DFT results

Formula, Symmetry, Method, Formation energy [eV/atom]
silver iron sulfide, #26, r²SCAN, -0.43